Calculated properties

Q: What does LDA give for HZO in #6 (remark: doubtful)?
A: The reciprocal of the direction-averaged inverse hole effective mass is 2.016 m_0.